DFT results

Q: What does PBEsol+SOC give for Ca2C in Fm-3m?
A: The enthalpy of formation is 0.29 eV atom⁻¹.

Task: estimate the r2SCAN+SOC result for MgCu2SiTe3Se in Cm, #8.
Answer: enthalpy of formation -0.40 eV atom⁻¹

Q: What does PET-MAD-S 1.6 (machine-learned potential) give for BAl4As4Sb in I-4m2?
A: The enthalpy of formation is -0.28 eV atom⁻¹.

Q: What does mBEEF give for the Zr-Rh-Pd-Al compound ZrRhPdAl in F-43m, #216?
A: The enthalpy of formation is -1.00 eV atom⁻¹.

Task: estimate the DFT-r2SCAN result for BaF2 in P63/mmc.
Answer: enthalpy of formation -4.12 eV atom⁻¹
Experiment gives BaF2 (Fm-3m) a formation enthalpy of -1207.1 kJ/mol (298 K).

Q: What does DFT (LDA) give for ScBa2TaO6 in Amm2 (remark: doubtful)?
A: The enthalpy of formation is -3.53 eV atom⁻¹.

Task: estimate the DFT (LDA) result for Cu2InAlSe3S in P1, #1 (remark: doubtful: it includes the strain energy of another functional's geometry).
Answer: enthalpy of formation -0.55 eV atom⁻¹

Task: estimate the PBEsol+D3(BJ) result for CsClF6 in R-3, #148 (remark: doubtful: it includes the strain energy of another functional's geometry).
Answer: enthalpy of formation -1.37 eV atom⁻¹

Q: What does vdW-DF-cx give for Ti3RuPt2Fe3Al3 in Imm2 (remark: doubtful: it includes the strain energy of another functional's geometry)?
A: The enthalpy of formation is -0.74 eV atom⁻¹.

Task: estimate the DFT-PBEsol result for Ni3InSnSe2 (nickel indium tin selenide) in R-3m, #166.
Answer: enthalpy of formation -0.36 eV atom⁻¹

Q: What does WC give for Cu2CdSiS2Te2 in C2 (remark: doubtful: it includes the strain energy of another functional's geometry)?
A: The enthalpy of formation is -0.30 eV atom⁻¹.

Q: What does SCAN+rVV10 give for LuZnPO in R-3m, #166 (remark: doubtful: it includes the strain energy of another functional's geometry)?
A: The enthalpy of formation is -2.04 eV atom⁻¹.

Q: What does PET-MAD-S 1.6 (machine-learned potential) give for the Rh-Pt-Zn compound RhPt2Zn in P4/mmm, #123?
A: The enthalpy of formation is -0.32 eV atom⁻¹.

Q: What does MS0 give for Ba4Ga4AlSi3 in I-42m (remark: doubtful: it includes the strain energy of another functional's geometry)?
A: The enthalpy of formation is -0.27 eV atom⁻¹.

Q: What does DFT-PBEsol give for the Ti-Pt-Ag-Al compound Ti2PtAgAl2 in P-6m2, #187?
A: The enthalpy of formation is -0.56 eV atom⁻¹.

Q: What does PET-OMAD-S (machine-learned potential) give for InCdBiBr4Cl2 in C2?
A: The enthalpy of formation is -0.91 eV atom⁻¹.

Task: estimate the PET-OMat-S (machine-learned potential) result for the Ir-Cu-Pt-Al compound Ir2CuPtAl4 in C222, #21.
Answer: enthalpy of formation -0.78 eV atom⁻¹

Task: estimate the DFT-PBEsol result for the Rh-Cu compound RhCu in R-3m, #166.
Answer: enthalpy of formation 0.08 eV atom⁻¹

Q: What does TPSS give for the Rh-Zr-Cd compound Rh2Zr3Cd in Fmmm, #69 (remark: doubtful: it includes the strain energy of another functional's geometry)?
A: The enthalpy of formation is -0.15 eV atom⁻¹.

Task: estimate the MS0 result for YOH in R-3m, #166.
Answer: enthalpy of formation -2.51 eV atom⁻¹

Task: estimate the DFT-r2SCAN result for LaInSeS in Pm, #6.
Answer: enthalpy of formation -1.62 eV atom⁻¹

Q: What does LAK give for ScInAl2N4 (scandium indium aluminum nitride) in C2/m, #12 (remark: doubtful: it includes the strain energy of another functional's geometry)?
A: The enthalpy of formation is -1.06 eV atom⁻¹.

Q: What does RPA@r2SCAN give for the Pd-Ga-Al compound Pd2Ga2Al in P-3m1, #164?
A: The enthalpy of formation is -0.66 eV atom⁻¹.

Task: estimate the rVV10 result for HfPt2S4Se2 in P-3m1, #164.
Answer: enthalpy of formation -0.82 eV atom⁻¹

Task: estimate the optB88-vdW result for KAgCdSeS in P-1, #2.
Answer: enthalpy of formation -0.80 eV atom⁻¹

Task: estimate the BLYP result for Al4Pt2GaGe (aluminum platinum gallium germanide) in P-6m2, #187 (remark: doubtful: it includes the strain energy of another functional's geometry).
Answer: enthalpy of formation -0.31 eV atom⁻¹

Q: What does PET-OMat-S (machine-learned potential) give for the Ag-Cu-Zn-Al compound AgCuZnAl in P4mm, #99 (remark: doubtful: it relaxed to a cell whose proportions differ from the given one's by over 8%)?
A: The enthalpy of formation is -0.10 eV atom⁻¹.

Q: What does DFT-HSE06 give for Ag2CdSnTe4 (silver cadmium tin telluride) in I-42m, #121?
A: The enthalpy of formation is -0.32 eV atom⁻¹.

Task: estimate the r2SCAN+D3(BJ)-ATM result for BeZn2Te3 (beryllium zinc telluride) in Cmc21, #36.
Answer: enthalpy of formation -0.50 eV atom⁻¹

Q: What does BEEF-vdW give for beta-BaHfP2O8?
A: The enthalpy of formation is -2.94 eV atom⁻¹.

Q: What does DFT-PBEsol give for the Ca-Rh-Ag compound Ca2Rh2Ag in Immm, #71?
A: The enthalpy of formation is -0.26 eV atom⁻¹.

Task: estimate the MACE-MPA-0+D3(BJ) (machine-learned potential) result for Cd2PbO4 (cadmium lead oxide) in C2/m, #12.
Answer: enthalpy of formation -1.13 eV atom⁻¹